Simulation summary

CHCO on Mo(110); rev-vdW-DF2; shortest adsorbate-to-substrate C–Mo bond distance 2.12 Å; shortest adsorbate-to-substrate O–Mo bond distance 2.19 Å; length of the C–H bond in the adsorbed state 1.10 Å; intra-adsorbate C–C bond length 1.41 Å; length of the C–O bond in the adsorbed state 1.29 Å
CH3C(CH)OH adsorbed on Ru(0001); rev-vdW-DF2 (remark: this method missed its lab check); formation energy w.r.t. CH4(g) + H2O(g) + H2(g) 1.99 eV